Formula, Symmetry, Case, Theory, Result
yttrium oxyfluoride, Pnma, free holes, r2SCAN+SOC, thermopower at room temperature for a doping level of 1e+18 cm⁻³ 683 μV K⁻¹; thermopower at room temperature for a doping level of 1e+19 cm⁻³ 486 μV K⁻¹; thermopower at room temperature for a doping level of 1e+20 cm⁻³ 293 μV K⁻¹; thermopower at room temperature for a doping level of 1e+21 cm⁻³ 145 μV K⁻¹
Y3Ge5, Fdd2, at 300 K, DFT-r2SCAN, 50% quantile of the κL-weighted phonon frequency distribution 41 cm-1; 90% quantile of the κL-weighted phonon frequency distribution 138 cm-1
BaMn(SO4)2, R-3, -, r2SCAN+U and HSE06, "wavenumber of the most intense infrared band 1101 cm-1; maximum IR mode intensity 3589 km/mol; summed IR intensity ΣI_IR 6934 km/mol; ωLO,max 1198 cm-1"
CuNb2O6, P-1, -, DFT-r2SCAN, Cu phonon band center 195 cm-1; Nb phonon band center 260 cm-1; O phonon band center 447 cm-1
Ag2CdO4, I41/a, at 600 kelvin, DFT-r2SCAN, lattice thermal conductivity along the a axis 3.2 W/(m·K); κ_lat (b axis) 3.2 W/(m·K); κ_lat (c axis) 3.3 W/(m·K)
TaMnIrAl, F-43m, -, DFT-r2SCAN, stiffness coefficient c11 432 GPa; stiffness coefficient c12 164 GPa; stiffness coefficient c44 149 GPa
CaY2S4, Pnma, at 600 kelvin, DFT-r2SCAN, a-axis lattice thermal conductivity of a single 100 nm grain 1.2 W/(m·K); κL ∥ b (within one 100 nm grain) 2.3 W/(m·K); intragranular κ_lat along the c axis (grain size 100 nm) 1.1 W/(m·K)
InGa2N3, Cmc21, -, DFT-r2SCAN, Kurtz–Perry effective second-harmonic generation coefficient dKP 1.66 pm/V; largest nonlinear optical coefficient d with fundamental and second harmonic polarised in the same direction 2.92 pm/V; Miller's ratio 0.012 pm/V